Crystal, Space group, Case, Theory, Remark, Result
*CH3C(C)CH → *CH3C(C)C + *H over Ru(10-15), -, -, rev-vdW-DF2, not checked against measurements, ΔE_r (each adsorbed species calculated separately) 0.31 eV
gas-phase reaction Zr(allyl)Cl3 → ZrCl3 + allyl, -, -, CCSD(T)//PBE0-D3(BJ), not checked against measurements; the program warned about an electronic state, BDE at 298 K 267.5 kJ/mol
otherwise H-saturated Si(001)(2×1) containing rebonded SB steps, -, "reaction Ge2H6(g) → GeH3* + GeH3* (dissociative adsorption) at two neighbouring rebonded atoms at a step's foot (bare Si and bare Si), periodic surface cell, 4.73 nm²", RPBE//r²SCAN+rVV10, not checked against measurements; other bonds change too; the product isn't quite the equation's, energy of the product relative to the separated reactants -0.77 eV
gaseous Si(allyl)(OMe)3, -, -, PBE0-D3(BJ), -, dipole moment 1.21 D; HOMO energy level -7.02 eV; computed HOMO-LUMO energy gap 6.84 eV; zero-point correction 523.9 kJ/mol; S°_298 505 J/(mol K); harmonic IR peak position of the most intense band 1147 cm-1
amorphous In-Zn oxide (In:Zn = 5:1), -, "Zn atom (bonded to 4 O; 3.55 Å from the defect) at an O vacancy holding one H (charge +1; as H on metal; the missing O was bonded to 4 In and 1 Zn; nearest metals Zn at 1.9 Å, In at 2.4 Å, In at 2.6 Å, In at 2.8 Å and In at 2.8 Å)", DFT (r2SCAN), "not checked against measurements; a learned potential made the glass; without the cell's charged background, about 0.2 eV higher per unit of positive charge; with the core hole its sign may differ", initial-state Zn 1s core-level shift (CLS) from the mean Zn binding energy in the defect-free film 0.07 eV; initial-state zinc 1s core-electron binding energy minus that of the same atom without the defect 0.23 eV
an adlayer of OH on Al-terminated Al3Ta(110), -, 1.4 nm² cell, rev-vdW-DF2, the surface itself rearranges; at best metastable in rev-vdW-DF2, electron work function at a surface coverage of 20.1 nm⁻² 2.56 eV; average Bader charge per adsorbate at a coverage of 20.1 nm⁻² -0.87 e
amorphous InGaZnO4 quenched at 3 K/ps, -, "In atom (bonded to 5 O; 3.74 Å from the defect) at interstitial H (charge -1; as H on metal; nearest metals In at 1.7 Å, Zn at 2.5 Å, Ga at 2.7 Å, Ga at 2.7 Å and Ga at 3.6 Å)", LAK on r²SCAN geometries, "such values missed their lab check, which had only other elements; a learned potential made the glass; usually not the lowest form at this charge; includes a lasting rearrangement of the glass", ¹¹⁵In quadrupole coupling C_Q (eQV_zz/h) 296 MHz
adsorbed layer of Br atoms on W(110), -, cell cross-section 1.14 nm^2, optB88-vdW//rev-vdW-DF2, -, "average formation energy per adsorbate at a coverage of 0.9 nm⁻², relative to gas-phase Br2 -2.62 eV; average formation energy per adsorbate at a coverage of 2.6 nm⁻², relative to gas-phase Br2 -2.65 eV; average formation energy per adsorbate at a coverage of 3.5 nm⁻², relative to gas-phase Br2 -2.66 eV; average formation energy per adsorbate at a coverage of 5.3 nm⁻², relative to gas-phase Br2 -2.59 eV; average formation energy per adsorbate at a coverage of 7.0 nm⁻², relative to gas-phase Br2 -2.46 eV; average formation energy per adsorbate at a coverage of 7.9 nm⁻², relative to gas-phase Br2 -2.32 eV"
amorphous In-Ga-Zn-O (In:Ga:Zn = 1:3:2), -, "In atom (bonded to 5 O at 2.09 to 2.23 Å), non-defective cell, melt-quench realization 2", DFT (r2SCAN), "such values missed their lab check, which had only other elements; a learned potential made the glass", ¹¹⁵In quadrupole coupling C_Q (eQV_zz/h) 239 MHz; asymmetry parameter of the nuclear quadrupole interaction 0.29
"e + SiCl2I → I + SiCl2+ + 2e (dissociative ionization, gas phase)", -, -, PBE0-D3(BJ)//ωB97X-D3(BJ), not checked against measurements, thermochemical threshold at 0 K 11.08 eV
first transition state in the aqueous cleavage of the Si-O bond of SiH2(OSiH3)-OSiH3 (a cluster model of hydrogen silsesquioxane) by OH⁻, -, "3 further explicit waters, etchant at 1 mol/L, associative path; at this point: Si-O forms and H transfer", B3LYP-D4/C-PCM, -, interatomic distance r(Si-O) for the bond to the departing group 1.671 Å; imaginary frequency (absolute value) 159 cm-1; Si-O distance (forming bond) 2.166 Å; angle between the incoming and leaving groups at the reaction center 83 °
β-ZrF4(100) with one added ZrF4 unit, -, "reaction Zr(C2H5)3* + F* → ZrF(C2H5)3(g) at the added Zr atom (originally bonded to 6 F), 1.54 nm^2 surface supercell", r²SCAN+rVV10, not checked against measurements, E_des of the etch product 1.91 eV
amorphous In-Ga-Zn-O (In:Ga:Zn = 1:1:2), -, "Zn atom (bonded to 4 O; 3.67 Å from the defect) at an O vacancy holding one H (charge -1; as H on metal; the missing O was bonded to 1 Ga and 2 Zn; nearest metals Ga at 1.8 Å, Zn at 2.0 Å, Zn at 2.6 Å, Zn at 3.2 Å and Zn at 3.7 Å)", DFT (r2SCAN), "not checked against measurements; a learned potential made the glass; it may ionize in a larger cell; metals trap two of the electrons, and in HSE06 such forms are almost never as stable as charge +1; includes a lasting rearrangement of the glass; without the cell's charged background, about 0.2 eV higher per unit of positive charge; with the core hole its sign may differ", initial-state Zn 1s core-level shift (CLS) from the mean Zn binding energy in the defect-free film 0.02 eV; initial-state zinc 1s core-electron binding energy minus that of the same atom without the defect 0.12 eV
splitting of the Si–O linkage of SiF3-OSi(NH2)3 (a molecular model of silicon oxynitride) by a molecule of HF in aqueous media, -, "microsolvated by 3 extra waters, 1 mol/L etchant, associative route, not the most favorable path found", ωB97M-V/C-PCM//B3LYP-D4, this method missed its lab check, maximum Gibbs energy rise from the reactants or any minimum to a later transition state at 25 °C 39.1 kJ/mol
hydroxylated α-Al2O3(0001) with 15.3 bridging OH/nm², -, "reaction O-H* + Hf(OMe)4 → O-Hf(OMe)3* + MeOH (first ligand exchange), periodic surface cell, 1.37 nm²", rev-vdW-DF2//r²SCAN+rVV10, r2SCAN+rVV10 missed its lab check on barriers, "barrier height referenced to the adsorbed state 0.31 eV; apparent barrier referenced to separated reactants -1.40 eV; ΔE‡_rev (adsorbed products) 0.61 eV; max(E_j − E_i) over all states i and later states j of the reaction path, including the desorbed state 0.67 eV"
SiI3CH2CHCH2* → CH2CHCH2* + SiI3* over the Si-terminated (011) facet of PtSi (b < a < c), -, -, harmonic transition-state theory on rev-vdW-DF2, "this method missed its lab check on barriers; a much lower path may exist; only an estimate, as no saddle converged", lg(k_fwd/s⁻¹) at 200 °C -0.3; lg(k_fwd/s⁻¹) at 300 °C 2.2; lg(k_fwd/s⁻¹) at 400 °C 4.1; log10 of the reactive sticking coefficient at 300 °C -0.7
GaP, F-43m, "in tension along [100], other stresses relaxed", DFT (r2SCAN), -, interatomic distance of the most elongated Ga-P neighbor pair at 0% strain in tension 2.361 Å; interatomic distance of the most elongated Ga-P neighbor pair at 1% strain in tension 2.364 Å; interatomic distance of the most elongated Ga-P neighbor pair at 2.5% strain in tension 2.370 Å; interatomic distance of the most elongated Ga-P neighbor pair at 5% strain in tension 2.380 Å; interatomic distance of the most elongated Ga-P neighbor pair at 7.5% strain in tension 2.392 Å; interatomic distance of the most elongated Ga-P neighbor pair at 10% strain in tension 2.406 Å
two-atom system of uncharged Sc and Mn in free space, -, "energies in the center-of-mass system, classical scattering by the repulsive branch of the lowest state identified", scalar-relativistic r²SCAN, not checked against measurements, σ_m at 100 eV 2.88 Å²; σ_m at 300 eV 1.78 Å²; σ_m at 1000 eV 0.978 Å²; σ_m at 3000 eV 0.476 Å²
cation-terminated In0.5Ga0.5As(001) capped with Al2O3, -, O atom (bonded to 2 Al at 1.75 to 1.91 Å and 1 Ga at 2.00 Å; 4.4 Å from the defect's centre; 2.5 Å into the amorphous Al2O3 from the interface) at an As vacancy (charge +1; 1.9 Å into the In0.5Ga0.5As from the interface) in a stack, r²SCAN ΔSCF on HSE06 geometries, atoms' shifts narrowly missed their lab check; one small model of the interface; the alloy is an ordered stand-in, O 1s core-level shift (CLS) referenced to the same atom in the defect-free cell 0.78 eV
the reaction SiCl3N(C(CH3)(NCH3))(CH3)* → Me-amd* + SiCl3* on Ni/Si-terminated NiSi(111), -, "Me-amd: N,N'-dimethylacetamidinate", optB88-vdW//rev-vdW-DF2, "the same calculation in rev-vdW-DF2 missed its lab check; a lower, chelated state may have been missed; only an estimate, as no saddle converged", "intrinsic activation energy of the surface step, from the adsorbed reactant 0.72 eV"
polar orthorhombic (Pca21) Hf0.5Zr0.5O2 with Co on 9.38% of the cation sites and compensating vacancies on 4.69% of the O sites, -, "fully relaxed (zero stress), one Zr15Hf14Co3O61 SQS realization, single ferroelectric domain, Voigt axes 1 ∥ long lattice vector and 3 ∥ P counted from fluorite", r²SCAN+rVV10, not checked against measurements, "d33 -2.2 pm/V; d31 4.3 pm/V; d32 -3.7 pm/V; d15 5.8 pm/V; d24 17.7 pm/V; effective thin-film piezoelectric constant d33,f, clamped in plane, along c -2.25 pm/V"
aqueous Si-Si bond oxidation reaction Si(SiH3)2(OH)-SiH3 + H2SO5 (cluster model of silicon), -, "3 further explicit waters, etchant at 1 mol/L, its parts already together, an alternative to the lowest path found, one-step oxidation", ωB97M-V/C-PCM//B3LYP-D4, this method missed its lab check, maximum Gibbs energy rise from the reactants or any minimum to a later transition state at 25 °C 121.7 kJ/mol
In-doped wurtzite GaN with In on 16.7% of cation sites, -, "unstressed single-domain crystal, disorder represented by a single Ga40In8N48 quasirandom cell", DFT (PBEsol), not checked against measurements, "piezoelectric tensor component e33 0.84 C/m2; piezoelectric tensor component e31 -0.46 C/m2; piezoelectric tensor component e15 -0.32 C/m2; e31,f -0.69 C/m2"
wurtzite gallium mononitride, -, "Ga on the N site (Ga_N), +2 charge state, spin-1, near-C_3v symmetry", r²SCAN on HSE06 geometries, -, sum of Ga atomic spin populations 1.28 electrons; sum of N atomic spin populations 0.72 electrons
"Mg/Hf co-doped zinc-blende GaN (16.7% Mg and 16.7% Hf, as fractions of cation sites)", -, "fully relaxed, single Ga32Mg8Hf8N48 SQS", DFT (LDA), not checked against measurements, lattice parameter a 4.561 Å
Ge (Fd-3m) with Ga on 0.781% of the Ge sites (3.4×10²⁰ cm⁻³), -, "periodic array of neutral dopants, at the undoped r2SCAN lattice, no spin-orbit coupling, conduction band edge taken at L", DFT (r2SCAN), not checked against measurements, "energy of the VBM above the Fermi level for the undoped host at the same hole concentration, assuming rigid bands 0.214 eV; rigid-band density of states at the Fermi level of the undoped host at the same hole concentration 2.6e+21 per eV per cm³"
B-doped wurtzite AlN with B on 4.17% of cation sites, -, "(0001) layer under equibiaxial strain of +2%, one Al46B2N48 special quasi-random cell, domain-wall-free polarity inversion through the h-BN-like layered structure", HSE06 on r²SCAN+rVV10 geometries, not checked against measurements, "transition-state energy for polarization switching, relative to the initial polar state 291.9 meV per formula unit"
ScNi2Si2, No. 139, crystal structure from r2SCAN, LAK, -, "specific Sharvin conductance, (001) plane 0.976 ×10¹⁵ S/m²; specific Sharvin conductance, (100) plane 0.737 ×10¹⁵ S/m²; specific Sharvin conductance, (110) plane 0.692 ×10¹⁵ S/m²; specific Sharvin conductance, (101) plane 0.782 ×10¹⁵ S/m²; specific Sharvin conductance, (111) plane 0.722 ×10¹⁵ S/m²"
solid In(Me)3, -, "molecular crystal, space group R3", rev-vdW-DF2, "this method missed its lab check on differences between like compounds; melting and decomposition are ignored; this method overstates metal-organics' vapor pressures, on average over tenfold; a very soft mode may overstate the entropy and pressure; this functional's sublimation energies depend on the pseudopotentials", log₁₀(P_sat/Pa) at -75 °C -0.7; log₁₀(P_sat/Pa) at -25 °C 2.4; log₁₀(P_sat/Pa) at 25 °C 4.4; T_sub at a vapor pressure of 1 Torr 242 K
α-quartz germanium(IV) oxide, -, interstitial Ti atom (Ti_i), DD-RSH-CAM, a lower state may be missing; less sure for a partly filled d or f shell; the host's gap may be too wide; this method missed its lab check, (4+/3+) thermodynamic transition level above the valence band edge 2.34 eV; (4+/3+) thermodynamic transition level below the conduction band edge 6.33 eV; (3+/+) thermodynamic transition level above the valence band edge 4.56 eV; (3+/+) thermodynamic transition level below the conduction band edge 4.10 eV; (+/0) thermodynamic transition level above the valence band edge 7.21 eV; (+/0) thermodynamic transition level below the conduction band edge 1.45 eV
*CHCOH → *CHCO + *H over Co(0001), -, -, optB88-vdW//rev-vdW-DF2, the same calculation in rev-vdW-DF2 missed its lab check, "intrinsic activation energy of the surface step, from the adsorbed reactant 0.98 eV; E_TS − E(gas-phase reactant) -2.18 eV"
dissociation of InH3(CO) into InH2(CO) and H in the gas phase, -, -, ωB97M-V//ωB97X-D3(BJ), not checked against measurements, D_0 3.11 eV